Calculated properties

r2SCAN meta-GGA gives the (111) surface of Hf6N [Pmma] an E_vac − EF of 3.85 eV.
r2SCAN meta-GGA gives the (201) surface of ScPd6Sn [P4/mmm] an E_vac − EF of 4.53 eV.
r2SCAN meta-GGA gives a (01-18)-oriented surface of Sc7O3N4 [R-3m, No. 166] an E_vac − EF of 2.42 eV.
r2SCAN meta-GGA predicts that a (111)-oriented surface of ScHfPt2 [Fm-3m, No. 225] has an E_vac − EF of 3.16 eV.
r2SCAN+rVV10 predicts that a (0001)-oriented surface of Zr2TeI2 [P-62c, No. 190] has an E_vac − EF of 3.35 eV.
DFT (PBEsol) gives a (210)-oriented surface of Ca3GaO [Pm-3m, No. 221] an E_vac − EF of 2.78 eV.
r2SCAN meta-GGA gives a (20-21)-oriented surface of Fe2As [P-62m, No. 189] an E_vac − EF of 4.56 eV.
r2SCAN meta-GGA gives a (0001)-oriented surface of Pt2Ti4N3 [P-3m1, No. 164] an E_vac − EF of 4.33 eV.
r2SCAN meta-GGA predicts that a (110)-oriented surface of ThGe [I41md, No. 109] has an E_vac − EF of 3.00 eV.
r2SCAN+rVV10 gives a (010)-oriented surface of ordered RhIn0.8Al0.2 [C2/m, No. 12] an E_vac − EF of 4.73 eV.
r2SCAN meta-GGA predicts that a (021)-oriented surface of La2Pd3Ge5 [Ibam, No. 72] has an E_vac − EF of 3.97 eV.
r2SCAN meta-GGA predicts that a (02-21)-oriented surface of Zr2CrAl3 [R-3m, No. 166] has an E_vac − EF of 3.81 eV.
r2SCAN meta-GGA gives a (0001)-oriented surface of Ti3W2N6 [R-3m, No. 166] an E_vac − EF of 7.04 eV.
r2SCAN meta-GGA gives a (001)-oriented surface of Cu5ZnSe4 [P-4, No. 81] an E_vac − EF of 5.15 eV.
r2SCAN meta-GGA predicts that a (001)-oriented surface of Mn2Cu2Sn3 [Pnma, No. 62] has an E_vac − EF of 4.45 eV.
r2SCAN meta-GGA gives a (211)-oriented surface of Cu3Au-type Pt3Sn an E_vac − EF of 5.00 eV.
r2SCAN meta-GGA gives a (10-16)-oriented surface of YPt2Sn [P63/mmc, No. 194] an E_vac − EF of 3.55 eV.
r2SCAN meta-GGA gives a (001)-oriented surface of HfZr4N4 [I4/m, No. 87] an E_vac − EF of 2.73 eV.
r2SCAN meta-GGA predicts that a (001)-oriented surface of ScAsTe [P4/nmm, No. 129] has an E_vac − EF of 5.85 eV.
DFT (PBEsol) predicts that a (102)-oriented surface of Nb2CoOsSn2 [I-42d, No. 122] (spin-unpolarized) has an E_vac − EF of 4.35 eV.
r2SCAN meta-GGA gives a (102)-oriented surface of Ni2IrPt [P4/mmm, No. 123] an E_vac − EF of 5.12 eV.
r2SCAN meta-GGA predicts that a (001)-oriented surface of Ti2MoAl [Pmma, No. 51] has an E_vac − EF of 4.44 eV.
r2SCAN meta-GGA predicts that the (130) surface of AgSe [Cmcm] has an E_vac − EF of 5.48 eV.
r2SCAN meta-GGA gives the (102) surface of NiPd2Pt2 [P4/mmm] an E_vac − EF of 4.92 eV.